Computed values

* Cu2Se4Tl2Zr (space group C2/m): SevenNet-0 (machine-learned potential) ΔHf -0.67 eV per atom
* Fe4ReV (space group F-43m): PET-OMat-S (machine-learned potential) ΔHf -0.03 eV per atom